Calculated properties

SevenNet-l3i5 (machine-learned potential) run on Ag2In2OS3 (Pm, monoclinic) (remark: doubtful: the cell and its end members may not have kept one structure) finished: mixing enthalpy with respect to R-3m AgInO2 and R-3m AgInS2 = 42.47 meV/atom